* Mg$_2$Cd$_2$S$_3$Te (11-20) surface (P3m1, #156), 10.5 Å thick layer: HSE06 ionization potential 5.8 eV
* Co$_3$PtCu$_8$Al$_2$ (Pm, #6): PBEsol ρ 9.292 g cm⁻³, average nearest-neighbor distance 2.501 angstrom, lattice parameter along the a axis 4.488 angstrom, lattice parameter b 2.610 angstrom, c 14.34 angstrom, lattice parameter β (conventional cell) 96.32 deg
* Hg$_2$Zn$_4$SeTe$_5$ (P3m1, #156), substitutional antimony on the zinc site (site 1 of 4), on 1 of 12 sublattice sites: PBEsol theoretical E$_{gap}$ (HOMO-LUMO) 0.000 eV
* C15 TaCr$_2$, substitutional niobium on the chromium site, on 1 of 16 sublattice sites: PBEsol DOS within ~0.4 eV of E$_F$ 0.978 states/eV per atom